Computed values

At the RPBE//rev-vdW-DF2 level, the reaction Ir(C2H4)(acac)* → Ir(acac)* + C2H4* on Ir(100) (acac: acetylacetonate) (remark: this method puts whole depositions too far uphill) shows a ΔE of reaction with adsorbates at infinite separation of 0.18 eV.
At the PBEsol on r2SCAN+rVV10 geometries level, a freestanding (-111)-oriented monoclinic Hf0.5Zr0.5O2 (P21/c) thin film with a thickness of 6 cation layers (Hf and Zr in alternate planes, bare, doped with 2 Sm for Hf and 1 O vacancy per 44 Å² cell, dopants in the outermost cation layer) (remark: not checked against measurements) shows a Sm incorporation energy from bixbyite Sm2O3 with monoclinic HfO2 formed of -0.443 eV per Sm and a doping-induced change in the vacuum level difference (dopant-side surface minus opposite surface) of -1.21 eV.
At the r2SCAN+rVV10 on rescaled r2SCAN geometries level, the bound vacancy–phosphorus pair in Al in Fm-3m (vacancies in equilibrium, under 1 bar of P2, if no compound forms) (remark: not checked against measurements; beyond the dilute limit, so only a formal value) shows a common logarithm of the equilibrium P-to-host atom ratio in solid solution at 100 °C of 3.1, a common logarithm of the equilibrium P-to-host atom ratio in solid solution at 400 °C of 0.5 and a common logarithm of the equilibrium P-to-host atom ratio in solid solution at 800 °C of -0.7.
According to r2SCAN+rVV10, an unsupported slab model of β-Ga2O3(100) built from 6 cation layers of the C2/m crystal (indexed on a 12.2 × 3.0 × 5.8 Å cell, 2×1 cell, with 5 H2O taken up on each face per 35 Å² cell) (remark: not checked against measurements; some molecules are loosely bound and turn easily; sensitive to the arrangement of H) has an expansion (+) or contraction (−) of the 1–2 cation layer spacing relative to bulk (numbering starts at the face with the higher vacuum level) of 0.2 %, an expansion (+) or contraction (−) of the 2–3 cation layer spacing relative to bulk (numbering starts at the face with the higher vacuum level) of 0.3 %, an expansion (+) or contraction (−) of the 3–4 cation layer spacing relative to bulk (numbering starts at the face with the higher vacuum level) of -0.1 %, an expansion (+) or contraction (−) of the 4–5 cation layer spacing relative to bulk (numbering starts at the face with the higher vacuum level) of 0.3 % and an expansion (+) or contraction (−) of the 5–6 cation layer spacing relative to bulk (numbering starts at the face with the higher vacuum level) of 0.2 %.